First-principles data

* Sc3Cu2Zn3 in #189: r2SCAN magnitude of the Cu quadrupole coupling constant 16.0 MHz, frequency of the uppermost Cu NQR line 7.98 MHz, principal component of the electric field gradient at the zinc site 5.13 ×10²¹ V/m², asymmetry parameter of the electric field gradient at Zn 0.68, magnitude of the Zn quadrupole coupling constant 15.1 MHz, frequency of the uppermost Zn NQR line 4.22 MHz
* CaCrNiP2 in #119: r2SCAN magnitude of the Cr quadrupole coupling constant 2.72 MHz, frequency of the uppermost Cr NQR line 1.36 MHz, principal component of the electric field gradient at the nickel site 0.36 ×10²¹ V/m², asymmetry parameter of the electric field gradient at Ni 0.00, magnitude of the Ni quadrupole coupling constant 1.41 MHz, frequency of the uppermost Ni NQR line 0.707 MHz
* Au9InBi2 in P-1: r2SCAN magnitude of the Bi quadrupole coupling constant 141 MHz, frequency of the uppermost Bi NQR line 23.4 MHz
* CaLa2CBi in #123: r²SCAN+rVV10 magnitude of the Bi quadrupole coupling constant 107 MHz, frequency of the uppermost Bi NQR line 17.8 MHz
* Ba2GaSbN in P21/m: r²SCAN+rVV10 magnitude of the Sb quadrupole coupling constant 245 MHz, frequency of the uppermost Sb NQR line 68.9 MHz, principal component of the electric field gradient at the nitrogen site 2.43 ×10²¹ V/m², asymmetry parameter of the electric field gradient at N 0.99, magnitude of the N quadrupole coupling constant 1.20 MHz, frequency of the uppermost N NQR line 1.20 MHz
* MnIBr2 in #8: r²SCAN+U+rVV10 magnitude of the I quadrupole coupling constant 790 MHz, frequency of the uppermost I NQR line 230 MHz
* CsV4Se8O24Cl in #79: r²SCAN+U magnitude of the V quadrupole coupling constant 3.22 MHz, frequency of the uppermost V NQR line 0.675 MHz, principal component of the electric field gradient at the chlorine site -5.79 ×10²¹ V/m², asymmetry parameter of the electric field gradient at Cl 0.00, magnitude of the Cl quadrupole coupling constant 11.4 MHz, frequency of the uppermost Cl NQR line 5.72 MHz
* Mn2CrSe3S in Cm: r2SCAN magnitude of the S quadrupole coupling constant 5.89 MHz, frequency of the uppermost S NQR line 3.07 MHz
* LaMgGa3 in I-4m2: r2SCAN magnitude of the Mg quadrupole coupling constant 6.80 MHz, frequency of the uppermost Mg NQR line 2.04 MHz
* Zr2Rh5In in #55: r2SCAN magnitude of the In quadrupole coupling constant 56.9 MHz, frequency of the uppermost In NQR line 9.31 MHz
* La2Pd6As3 in P-62m: r2SCAN magnitude of the As quadrupole coupling constant 18.3 MHz, frequency of the uppermost As NQR line 9.89 MHz
* Pt2HfGe in #63: r2SCAN magnitude of the Ge quadrupole coupling constant 1.11 MHz, frequency of the uppermost Ge NQR line 0.182 MHz
* MnPdCu6 in #187: r2SCAN magnitude of the Pd quadrupole coupling constant 28.9 MHz, frequency of the uppermost Pd NQR line 8.66 MHz
* CdPb2O2At2 in #12: r²SCAN+rVV10 magnitude of the O quadrupole coupling constant 1.08 MHz, frequency of the uppermost O NQR line 0.286 MHz, principal component of the electric field gradient at the astatine site 28.2 ×10²¹ V/m², asymmetry parameter of the electric field gradient at At 0.23
* ilmenite-type ZnTiO3 in R-3: r2SCAN magnitude of the Ti quadrupole coupling constant 17.0 MHz, frequency of the uppermost Ti NQR line 3.63 MHz, principal component of the electric field gradient at the oxygen site -2.90 ×10²¹ V/m², asymmetry parameter of the electric field gradient at O 0.98, magnitude of the O quadrupole coupling constant 1.80 MHz, frequency of the uppermost O NQR line 0.477 MHz
* BaCu2Se2 in P-3m1: r2SCAN magnitude of the Cu quadrupole coupling constant 7.92 MHz, frequency of the uppermost Cu NQR line 3.96 MHz, principal component of the electric field gradient at the selenium site -3.45 ×10²¹ V/m², asymmetry parameter of the electric field gradient at Se 0.00